{"formula": "SiHCl2 on the Si-terminated (112) surface of tetragonal WSi2 bearing 4.8 CH3 species per nm²", "case": "1.24 nm² cell", "xc": "rev-vdW-DF2", "remark": "this method missed its lab check on clean surfaces; the surface itself rearranges; the layer rearranges into a higher form than its reference, and a lower one may exist; an adsorbed state may be short-lived", "change in adsorption energy from the clean surface (positive if weaker) [eV]": 0.85}
{"formula": "CH3CH(CH3)CH(CH3)CH3* → CH3CH(CH3)C(CH3)CH3* + H* on Al/Ru-terminated RuAl(110)", "xc": "RPBE//rev-vdW-DF2", "energy of the transition state relative to the gas-phase reactant [eV]": 1.51}
{"formula": "orthorhombic Hf0.5Zr0.5O2 between TiN(111) electrodes with 5.6 more O per nm²", "case": "Ti atom (bonded to 3 N at 1.98 to 2.11 Å, 2 O at 2.15 to 2.17 Å and 1 Cl at 2.35 Å; bonded to the added Cl; in the electrode's outer plane that the polarization points towards) at Cl on O's site (1.5 Å into the orthorhombic Hf0.5Zr0.5O2 from the electrode's outer plane that the polarization points towards) in a stack", "xc": "r2SCAN ΔSCF", "remark": "atoms' shifts narrowly missed their lab check; one small model of the interface; the oxide has a head-to-head domain wall", "core-level Ti 2p binding-energy shift (relative to the same atom without the defect) [eV]": -0.36}
{"formula": "(111) surface of germanium with every outermost atom terminated by a single hydrogen atom", "case": "etch step (*Ge)3Ge• + BCl3(g) → (*Ge)3GeCl + BCl2(g) (the dangling bond taking Cl from BCl3), 1.25 nm² cell", "xc": "r2SCAN+rVV10", "remark": "its k-points omit Γ, so the gap may be too wide", "highest occupied level of the slab (before the step, relative to vacuum) [eV]": -4.71, "lowest unoccupied level of the slab (before the step, relative to vacuum) [eV]": -4.17, "highest occupied level of the slab (after the step, with any gaseous product gone, relative to vacuum) [eV]": -4.99, "lowest unoccupied level of the slab (after the step, with any gaseous product gone, relative to vacuum) [eV]": -3.50}
{"formula": "Mn at the coincidence interface of Ir(111) with two sheets of graphene", "case": "one solute atom per 0.83 nm², matched at 13:16 surface cells, rotated by 13.9°, graphene strained by -0.5% and -0.5%", "xc": "RPBE+D4", "remark": "the same calculation in r2SCAN missed its lab check; an idealized interface, with no sites tried inside the graphene; its dispersion energy is unsure; its electronic state is unsure", "Rice-Wang change in the work of separation per solute atom (negative if embrittling) (solute on the graphene fracture surface) [eV]": 4.24}
{"formula": "regular Si-Si bond + N near the SiO2/Si(001) interface (model 2)", "case": "1.9 Å into the Si from interface 1", "xc": "HSE06", "remark": "one site in one model; the defect moves or rebonds away from this site; this method missed its lab check", "transition level above valence band of Si (+1/0) [eV]": 0.88}
{"formula": "HCOO(ads) on N(CH3)2-precovered Mo(321) with a N(CH3)2 areal density of 3.6 × 10^14 cm⁻²", "case": "1.11 nm² cell", "xc": "rev-vdW-DF2", "shortest bond from adsorbate O to surface Mo [Å]": 2.13, "shortest bond from adsorbate C to surface Mo [Å]": 2.29, "longest O-C bond length within the adsorbate [Å]": 1.38, "C-H bond length within the adsorbate [Å]": 1.10}
{"formula": "Rh(PF3) adsorbed on Al/Rh-terminated RhAl(110) precovered with 4.0 Al(CH3) per nm²", "case": "1.01 nm² cell", "xc": "rev-vdW-DF2", "shortest bond from adsorbate Rh to surface Al [Å]": 2.52, "shortest bond from adsorbate Rh to surface Rh [Å]": 2.92, "Rh-P bond length within the adsorbate [Å]": 2.17, "F-P bond length within the adsorbate [Å]": 1.59}
{"formula": "a free-standing (001) film of 6 cation layers cut from polar orthorhombic (Pca21) Hf0.5Zr0.5O2", "case": "polar axis c, Hf and Zr in alternate planes, 1×2 cell, with 2 × (OH⁻ added on the positive face and H⁺ added on the negative face), doped with 1 Y for Hf and 1 interstitial H per 53 Å² cell, dopants in the outermost cation layer at the polarization's positive face", "xc": "one-shot HSE06 on r2SCAN+rVV10 orbitals and geometries", "remark": "the same calculation in r2SCAN+rVV10 missed its lab check; includes a lasting rearrangement of the host", "segregation energy from the film's middle (negative if favorable) [eV per Y]": -1.143}
{"formula": "amorphous oxide of Ga and Zn in the atomic ratio 5:1", "case": "O atom (bonded to 2 Ga and 1 Zn; 2.86 Å from the defect) at an O vacancy holding one H (charge +1; as H on metal; the missing O was bonded to 3 Ga; nearest metals Ga at 1.9 Å, Ga at 2.0 Å, Ga at 2.1 Å, Ga at 3.0 Å and Ga at 3.5 Å)", "xc": "r2SCAN", "remark": "not checked against measurements; a learned potential made the glass; without the cell's charged background, about 0.2 eV higher per unit of positive charge; with the core hole its sign may differ", "initial-state O 1s binding-energy shift (relative to its element's mean in the defect-free film) [eV]": 0.29, "initial-state O 1s binding-energy shift (relative to the same atom without the defect) [eV]": 0.39}
{"formula": "wurtzite Al0.67Sc0.33N co-doped with Ca (4.17% of cation sites) and Ti (4.17% of cation sites)", "case": "stress-free, one quasi-random Al28Sc16Ti2Ca2N48 cell, uniform polarization reversal through the layered hexagonal structure", "xc": "HSE06 on r2SCAN+rVV10 geometries", "remark": "not checked against measurements; probably an upper bound", "switching barrier [meV per formula unit]": 67.3}
{"formula": "Ni3Si", "sg": "Pm-3m, cubic", "case": "vacancy-assisted Sn migration, starting from Sn on Ni's site and a vacancy of Ni, whose lowest pair has Sn moved to Si's site", "xc": "r2SCAN", "Bader charge of Sn (in the lowest state) [e]": 0.63, "magnetic moment of Sn (in the lowest state) [μB]": 0, "relaxation volume (in the lowest state) [Å³]": 7.5, "shortest Sn-Ni distance (in the lowest state) [Å]": 2.45, "shortest Sn-Si distance (in the lowest state) [Å]": 2.64}
{"formula": "hexagonal GaN", "case": "Ga-site Ta, charge +1, spin 1/2, about Cs symmetry, nucleus: Ga with 4 N at 1.94 to 1.98 Å, 3.31 Å from the atom with the most spin", "xc": "r2SCAN on HSE06 geometries", "quadrupole coupling eQVzz/h of ⁶⁹Ga [MHz]": 8.62, "net spin on the atom (in its Voronoi cell) [electrons]": 0.017}
{"formula": "ferroelectric orthorhombic HfO2", "case": "complex formed by Hf-site Y and Hf-site Zr, charge 0, spin 1/2, about C1 symmetry", "xc": "DD-PBE0 on HSE06 geometries", "remark": "the electron may be partly the host's own", "net spin on all the Hf atoms [electrons]": -0.04, "net spin on all the O atoms [electrons]": 1.04, "net spin on all the Y atoms [electrons]": 0.00, "net spin on all the Zr atoms [electrons]": 0.00}
{"formula": "a Si vacancy with added 2 H near the interface of Si4O5N2 on Si(001)", "case": "1.0 Å into the Si from interface 1", "xc": "HISS", "remark": "one site in one model; a nearby site is lower; a lower state of another sort isn't counted; not checked against measurements", "binding energy (positive if bound) relative to 2 free H atoms (charge -1 before and after) [eV]": 6.19, "binding energy (positive if bound) relative to 2 free H atoms (charge -2 before and after) [eV]": 6.24}
{"formula": "pristine Ru(0001) slab", "case": "band of the C-O stretch of CO bonded to Ru (mixed with the C-O stretch of CO bonded to W; 2 modes per cell) at the reacting site after the step W(CO)5* → W(CO)4* + CO* (earlier: W(CO)6 dissociates at its bond to CO), 1.0 nm² cell", "xc": "PBEsol", "remark": "not checked against measurements; the product may have lower forms", "infrared intensity (per cell, field normal to the surface) [km/mol]": 13}
{"formula": "the reaction Mo((CH3)3CN)2(N(CH3)2)2* + H* → Mo((CH3)3CN)2(N(CH3)2)* + HN(CH3)2* on Si-terminated tetragonal MoSi2(112) precovered with 4.8 H per nm²", "case": "1.65 nm² cell", "xc": "RPBE//rev-vdW-DF2", "remark": "the surface itself rearranges; the clean surface's cell may differ in width", "energy of the transition state less that on the clean surface, both relative to the gas [eV]": 0.15}
{"formula": "amorphous oxide of In and Ga in the atomic ratio 1:5", "case": "O atom (bonded to 3 Ga; 2.80 Å from the defect) at an O vacancy (charge +2; the missing O was bonded to 1 In and 2 Ga; nearest metals Ga at 2.2 Å, In at 2.3 Å, Ga at 2.7 Å, Ga at 2.9 Å and Ga at 3.3 Å)", "xc": "LAK on r2SCAN geometries", "remark": "such values missed their lab check; a learned potential made the glass", "quadrupole coupling C_Q of ¹⁷O [MHz]": 4.47}
{"formula": "gaseous AsMe2(NiPr2)", "case": "name: (diisopropylamino)dimethylarsine", "xc": "ωB97X-D3(BJ)", "zero-point energy [eV]": 7.376}
{"formula": "4H-SiC", "case": "complex formed by C-site Cl and Si-site vanadium, 4H polytype, charge 0, spin 1, on the quasi-cubic site of C and the quasi-cubic site of Si, about Cs symmetry, nucleus: Cl with 2 Si at 2.23 to 2.24 Å and 1 V at 2.35 Å, part of the defect, 2.35 Å from the atom with the most spin", "xc": "PBEsol on HSE06 geometries", "quadrupole coupling eQVzz/h of ³⁵Cl [MHz]": 19.2, "net spin on the atom (in its Voronoi cell) [electrons]": 0.050}
{"formula": "Mg-substituted InAlP2 (P-4m2, 3.12% of Al atoms replaced, dopant density 3.4×10²⁰ cm⁻³)", "case": "ordered alloy, periodic array of neutral dopants, at the undoped r2SCAN lattice", "xc": "r2SCAN", "remark": "not checked against measurements", "mean linear lattice strain if the cell were freed [%]": 0.092, "lattice strain along c if the cell were freed [%]": 0.143, "lattice strain perpendicular to c if the cell were freed [%]": 0.066, "linear lattice strain per dopant density [Å³]": 2.70, "calculated change in the band gap from the dopants' lattice strain alone [eV]": 0.002}
{"formula": "amorphous In-Ga-Zn-O (In:Ga:Zn = 5:1:6)", "case": "In atom (neighbours O at 2.09, 2.18, 2.19 and 2.27 Å; nearest metal Zn at 3.03 Å; 1.96 Å from the defect) with the most spin in its sphere at an O vacancy with one H 3.5 Å away (charge 0; as H on metal; the missing O was bonded to 3 In; the metals nearest to the vacant site are In at 2.0 Å, In at 2.3 Å, In at 2.5 Å, In at 2.8 Å and Zn at 3.4 Å)", "xc": "r2SCAN", "remark": "not checked against measurements; a learned potential made the glass; it may ionize in a larger cell; this method's Ga and In couplings were 30 to 70% too small in two measured radicals; the isotropic part lacks core polarization; this form is never the stable one in HSE06", "isotropic ¹¹⁵In hyperfine coupling [MHz]": 2819, "principal ¹¹⁵In hyperfine value (smallest in size) [MHz]": 2742, "principal ¹¹⁵In hyperfine value (middle in size) [MHz]": 2749, "principal ¹¹⁵In hyperfine value (largest in size) [MHz]": 2965}
{"formula": "ligand-exchange pathway from Rh(CH2CHCH2)(CO)2 + Ga(CH3)3 to Rh(CH3)(CO)2 + Ga(CH2CHCH2)(CH3)2 in the gas phase", "xc": "ωB97M-V//ωB97X-D3(BJ)", "remark": "not checked against measurements", "reaction enthalpy at 298 K [kJ/mol]": 160.5, "Gibbs energy of reaction at 100 °C and 1 bar [kJ/mol]": 147.3, "Gibbs energy of reaction at 200 °C and 1 bar [kJ/mol]": 143.9, "Gibbs energy of reaction at 300 °C and 1 bar [kJ/mol]": 140.6, "Gibbs energy of reaction at 400 °C and 1 bar [kJ/mol]": 137.3}
{"formula": "reaction TiO(CH3CH(CH3)O)3* → TiO(CH3CH(CH3)O)2* + CH3CH(CH3)O* on N/Ti-terminated TiN(100)", "xc": "r2SCAN+rVV10//rev-vdW-DF2", "remark": "the same calculation in rev-vdW-DF2 missed its lab check", "activation barrier from the adsorbed reactant [eV]": 1.54}
{"formula": "Cu", "sg": "Fm-3m", "case": "Ta-S pair (Ta on Cu's site and S on Cu's site), 108-site supercell, 5.06 Å apart, on lattice sites 5.05 Å apart, sharing 1 host neighbour", "xc": "PBEsol on rescaled r2SCAN geometries", "remark": "the same calculation in r2SCAN missed its lab check on indium's pairs in Cu and Ag; the interaction reaches far, so further shells and periodic images may matter", "binding energy (positive if they attract) [eV]": 0.131}
{"formula": "CdMg3Te4", "sg": "P-43m, cubic", "case": "Mg-site Na, an ordered alloy", "xc": "r2SCAN+rVV10 with HSE06 band edges + a polaron self-interaction correction", "remark": "not converged with the cell's size; this method missed its lab check on levels", "zero phonon line (electron capture at charge 0) [eV]": 2.07, "relaxation energy (electron capture at charge 0) [eV]": 0.37, "mean phonon energy (electron capture at charge 0) [meV]": 22, "lower bound on the Huang Rhys factor (electron capture at charge 0)": 16.7, "classical barrier to nonradiative capture (electron capture at charge 0) [eV]": 1.95, "emission width at 300 K (electron capture at charge 0) [eV]": 0.34}
{"formula": "HF(ads) → F(ads) + H(ads) on TaSi2(10-12) (Si termination) with 19.6 F nm⁻² preadsorbed", "case": "1.53 nm² cell", "xc": "optB88-vdW//rev-vdW-DF2", "remark": "the same calculation in rev-vdW-DF2 missed its lab check on clean surfaces' barriers; the surface itself rearranges; the layer rearranges into a lower form than its reference; the layer has a lower arrangement that the search missed; counts from the reactant's rearranged layer; the top may be too high, as its layer is in a higher form than the reactant's; may include a further rebuilding of the surface; a lower path, on which other bonds change too, may exist", "activation barrier from the adsorbed reactant [eV]": 2.11}
{"formula": "intermediate complex in the ligand exchange WHCl4 + BH3 → WH2Cl3 + BH2Cl in the gas phase", "case": "doublet, with both the old and the new bonds, off the path", "xc": "PBE0-D3(BJ)//ωB97X-D3(BJ) (ωB97X-V for some structures)", "remark": "not checked against measurements; strong spin-orbit coupling is left out", "enthalpy at 298 K relative to the separated reactants [kJ/mol]": -98.9}
{"formula": "amorphous In-Zn oxide (In:Zn = 5:1)", "case": "In atom (bonded to 6 O; 2.94 Å from the defect) at interstitial H (charge -1; as H on metal; nearest metals In at 1.8 Å, Zn at 1.9 Å, In at 2.8 Å, Zn at 2.9 Å and In at 2.9 Å)", "xc": "LAK on r2SCAN geometries", "remark": "such values missed their lab check, which had only other elements; a learned potential made the glass; usually not the lowest form at this charge", "quadrupole coupling C_Q of ¹¹⁵In [MHz]": 200}
{"formula": "SiO2(101) (α-cristobalite, 4.9 single silanols/nm²)", "case": "band of the antisymmetric Si-Cl stretch of Cl bonded to Si (mixed with the skeletal bend at Si bonded to three Cl and O; 3 modes per cell) at the reacting site after the step Hf-O-H* + SiCl4 → Hf-O-SiCl3* + HCl (earlier: HfCl4 binds at O-H and loses Cl as HCl, then H2O replaces the grafted group's Cl with OH, releasing HCl (three times)), 1.6 nm² cell", "xc": "r2SCAN+rVV10", "remark": "such values missed their lab check in r2SCAN+rVV10; the product may have lower forms", "harmonic wavenumber of the band's lowest mode [cm-1]": 595, "harmonic wavenumber of the band's highest mode [cm-1]": 624, "harmonic wavenumber (as seen by a field normal to the surface) [cm-1]": 621, "harmonic wavenumber (as seen by a field parallel to the surface) [cm-1]": 603}
{"formula": "amorphous oxide of In and Zn in the atomic ratio 1:1", "case": "nearest metal to an H on metal at an O vacancy holding one H (charge -1; with two electrons trapped on metals)", "xc": "r2SCAN", "remark": "such values missed their lab check, which had only other elements; a learned potential made the glass; most sites may ionize in a larger cell; some sites aren't minima in HSE06; most sites are probably less stable than at charge +1", "size of the quadrupole coupling C_Q of ¹¹⁵In (mean over 5 sites where that is In) [MHz]": 253, "size of the quadrupole coupling C_Q of ¹¹⁵In (lowest of 5 sites where that is In) [MHz]": 133, "size of the quadrupole coupling C_Q of ¹¹⁵In (highest of 5 sites where that is In) [MHz]": 495, "scatter (1σ) of the size of the quadrupole coupling C_Q of ¹¹⁵In (over 5 sites where that is In) [MHz]": 143}
{"formula": "gaseous IF6", "case": "name: iodine hexafluoride", "xc": "binary-encounter-Bethe (BEB) theory on G0W0 levels//ωB97X-D3(BJ)", "remark": "not checked against measurements", "electron-impact ionization rate coefficient (Maxwellian electrons, kT = 2 eV) [m³/s]": 2.9e-17, "electron-impact ionization rate coefficient (Maxwellian electrons, kT = 3 eV) [m³/s]": 4.3e-16, "electron-impact ionization rate coefficient (Maxwellian electrons, kT = 5 eV) [m³/s]": 5e-15, "electron-impact ionization rate coefficient (Maxwellian electrons, kT = 10 eV) [m³/s]": 4.2e-14}